Q: What does r²SCAN+D3(BJ) give for cadmium replacing platinum (next to 3 Pt and 3 Te) in Pt$_{2}$Te$_{3}$ (R$\bar{3}$m, no. 166) (1/16 substitution)?
A: The average DOS within approximately ±0.4 eV of the Fermi level is 0.322 states/eV per atom.

Task: estimate the PBEsol result for a (100) slab of PuIr$_{2}$Si$_{2}$ (P4/nmm, no. 129) (slab thickness = 6.1 Å) (remark: not the ground state).
Answer: surface energy σ 1.92 J/m^2

Q: What does PBEsol give for Au16Al7Ge (Fmmm) (close pair)?
A: The average DOS within approximately ±0.4 eV of the Fermi level is 0.252 states/eV per atom.

Task: estimate the r²SCAN result for Mo$_{3}$PdSe$_{8}$ (R$\bar{3}$, no. 148).
Answer: net magnetic moment μ 0.34 μB per atom

Q: What does PET-MAD-S 1.6 (machine-learned potential) give for a (110) slab of SrCa$_{3}$Zn$_{2}$ (P4mm, no. 99) (slab thickness = 10.5 Å)?
A: The surface energy σ is 0.56 J/m^2.

Task: estimate the r²SCAN result for CaPd4Ge2 (P42/mnm).
Answer: a 7.916 Å, c-axis lattice parameter 3.838 Å, density 8.438 g/cm3, nearest-neighbor distance averaged over all atoms 2.593 Å and shortest interatomic distance 2.512 Å

Q: What does v2-sregTM give for the (010) surface of ZrPdGe (P21/m) (5.9 Å film)?
A: The work function Φ is 4.29 eV.

Q: What does PBEsol give for La$_{2}$Rh$_{5}$B$_{4}$ (Fmmm, no. 69)?
A: The average DOS within approximately ±0.4 eV of the Fermi level is 0.345 states/eV per atom.

Task: estimate the PBEsol result for a neutral nickel-site vacancy (site 1 of 2) in CoNi$_{3}$Si$_{8}$ (Fmmm, no. 69) (24-atom supercell, referenced to the pure elements).
Answer: defect formation enthalpy ΔH$_{f}$ 2.75 eV

Task: estimate the r²SCAN result for a neutral Ti vacancy in TiCu3S4 (I-42m) (32-atom cell).
Answer: average outward relaxation of the first-neighbor shell around the defect -0.014 Å and max. displacement of host atoms 0.123 Å

Task: estimate the BEEF-vdW result for cobalt replacing iron in Hf$_{2}$FeIr (Fm$\bar{3}$m, no. 225) (1/8 substitution).
Answer: average DOS within approximately ±0.4 eV of the Fermi level 0.544 states/eV per atom, spin polarization near E$_{F}$ 37.12 %, net spin magnetic moment per cell 8.361 Bohr magnetons and largest on-site spin moment 1.391 Bohr magnetons

Q: What does DD-RSH-CAM give for germanium replacing aluminum in HAlSO$_{5}$ (C2/c, no. 15) (1/4 substitution)?
A: The theoretical energy gap between occupied and unoccupied states is 3.646 eV, the net spin magnetic moment per cell is 1 Bohr magnetons and the largest on-site spin moment is 0.450 Bohr magnetons.

Q: What does r²SCAN give for Ag7Cu2 (C2/m)?
A: The a is 4.101 Å, the b lattice parameter is 4.101 Å and the c-axis lattice parameter is 17.26 Å.

Task: estimate the mBEEF result for a (010) slab of Ag$_{2}$HgGeS$_{3}$Te (Cm, no. 8) (slab thickness = 8.0 Å).
Answer: E$_{vac}$ − E$_{VBM}$ 6.26 eV

Task: estimate the PBEsol result for LaYGeSe (R3m, no. 160).
Answer: average DOS within approximately ±0.4 eV of the Fermi level 0.358 states/eV per atom

Task: estimate the r²SCAN+D3(BJ) result for a sheet of Ta$_{2}$Cr$_{2}$O$_{11}$ (R$\bar{3}$m, no. 166) (layer count 1) (remark: doubtful).
Answer: directional harmonic mean hole mass ⟨1/m$_{h}$*⟩⁻¹ 1.472 mₑ

Task: estimate the SevenNet-0 (machine-learned potential) result for rhodium replacing nickel (14-fold site) in Ti$_{3}$Ni$_{4}$ (R$\bar{3}$, no. 148) (1/16 substitution).
Answer: substitution energy E$_{sub}$ -0.70 eV

Task: estimate the HSE06 result for Ba2Zn4SiGe3O14 (Pm).
Answer: theoretical band gap E$_{g}$ 4.73 eV

Task: estimate the MACE-MPA-0 (machine-learned potential) result for a (010) slab of Au$_{7}$Zn$_{2}$Ga$_{2}$ (Imm2, no. 44) (slab thickness = 6.2 Å).
Answer: surface energy σ 0.49 J/m^2

Task: estimate the PET-OMat-S (machine-learned potential) result for Mg2InAsN4 (Pmn21).
Answer: Debye temperature from elastic constants 550.2 K

Task: estimate the PBEsol result for iron replacing vanadium (site 2 of 2) in NbV$_{4}$B$_{6}$ (Cmmm, no. 65) (1/16 substitution).
Answer: substitution energy E$_{sub}$ 1.53 eV

Q: What does vdW-DF-cx give for a neutral Cu interstitial in GaAl4Sb5 (I-4) (30-atom cell, from the pure elements) (remark: doubtful: it includes the strain energy of another functional's geometry)?
A: The defect formation enthalpy ΔH$_{f}$ is 1.76 eV.

Task: estimate the LDA result for tellurium replacing phosphorus (site 2 of 3) in GaAlNP (Cm, no. 8) (1/9 substitution) (remark: doubtful: it includes the strain energy of another functional's geometry).
Answer: substitution energy E$_{sub}$ 2.09 eV

Q: What does PET-OMat-S (machine-learned potential) give for K$_{3}$TiCl$_{6}$ (R$\bar{3}$, no. 148)?
A: The B$_{0}$ is 16 GPa.

Q: What does HISS give for neutral hydrogen in an interstitial position in Ta$_{3}$W$_{2}$ (I4/mmm, no. 139) (25 atoms per supercell)?
A: The average DOS within approximately ±0.4 eV of the Fermi level is 0.673 states/eV per atom.

Q: What does rev-vdW-DF2+SOC give for a sheet of MnSbTe (P3m1, no. 156) (3-layer slab)?
A: The net magnetic moment μ is 0.92 μB per atom.

Task: estimate the HSE06 result for Fe$_{3}$Ni (P2/m, no. 10).
Answer: average DOS within approximately ±0.4 eV of the Fermi level 0.342 states/eV per atom, spin polarization near E$_{F}$ -31.66 % and largest on-site spin moment 3.146 Bohr magnetons

Q: What does PBEsol give for Fe13Ga3 (Amm2)?
A: The average DOS within approximately ±0.4 eV of the Fermi level is 0.890 states/eV per atom, the spin polarization near E$_{F}$ is -18.38 % and the largest on-site spin moment is 2.365 Bohr magnetons.

Task: estimate the r²SCAN result for the (110) surface of Mn2IrAl (F-43m) (8.3 Å film).
Answer: net magnetic moment μ 2.04 μB per atom

Q: What does r²SCAN give for the (100) surface of VMo5 (Cmmm) (6.6 Å film)?
A: The surface energy σ is 3.14 J/m^2.

Q: What does rMS-RPBEl give for a neutral indium-on-gallium antisite (site 2 of 3) in In$_{4}$Ga$_{3}$AlSb$_{8}$ (Cm, no. 8) (32-atom supercell, referenced to the pure elements) (remark: doubtful: it includes the strain energy of another functional's geometry)?
A: The defect formation enthalpy ΔH$_{f}$ is 0.07 eV.

Task: estimate the SevenNet-l3i5 (machine-learned potential) result for CoNi$_{4}$Si$_{10}$ (I4/m, no. 87).
Answer: B$_{0}$ 165 GPa